Calculated properties

HSE gives Cu(OH)F in P2$_{1}$/c a calculated band gap of 4.26 eV.
r²SCAN predicts that Mg4Pd2In in P63/mmc has a reflectance (450 nm) of 70 %, a reflectance (550 nm) of 76 %, a reflectance (633 nm) of 76 % and a reflectance (650 nm) of 77 %.
r²SCAN gives K$_{2}$(H$_{6}$TeO$_{6}$)(NO$_{3}$)$_{2}$·2H$_{2}$O in P2$_{1}$/c a bulk modulus of 24 GPa.
r²SCAN gives ZrNi$_{4}$Al in F$\bar{4}$3m a nearest neighbours (Ni–Ni) of 2.37 Å, a nearest neighbours (Ni–Al) of 2.79 Å and a nearest neighbours (Zr–Ni) of 2.79 Å.
r²SCAN predicts that Ba3Pt2Zn4 in C2/m has an interband ε2 (3 eV) of 9.1 and an interband ε2 (5 eV) of 4.1.
r²SCAN gives ZrCo$_{2}$Sn$_{2}$ in Pmmn an elastic constant (C44) of 40.7 GPa, an elastic constant (C55) of 55.0 GPa and an elastic constant (C66) of 80.9 GPa.
r²SCAN gives Sr$_{2}$PdZn$_{3}$ in Pmm2 a width of hyperbolic range of 0.00 eV and a mean interband ε2 from 800 to 2500 nm of 26.
r²SCAN predicts that Zr3TiCo3 in C2/m has a bulk modulus of 132 GPa.